Formula; Case; Method; Remark; σn (direct multiphonon, 300 K, q = +2) [cm²]; σn (direct multiphonon, 150 K, q = +2) [cm²]; σn (direct multiphonon, 450 K, q = +2) [cm²]; Direct multiphonon rate coefficient for electron capture at T = 300 K into the defect with initial charge q = +2 [cm³/s]; Ea of the electron capture cross section around 300 K, defect initially in charge state +2 [eV]
baddeleyite-type HfO2; vacancy-Sn pair (V_O–Sn_Hf), O site with Hf coordination number 3 and average bond distance 2.08 Å, supercell moment 0 μB for charge +2, 1 μB for charge +1, metastable atomic arrangement for charge +2; HSE06 + one-dimensional multiphonon theory; "one charge is never the lowest (negative U); from an extrapolated curve; other routes probably dominate; depends on where the coupling is taken; such values missed their lab check badly, and real capture can be far faster"; 5e-18; 2.1e-18; 1.2e-17; 4.6e-11; 0.05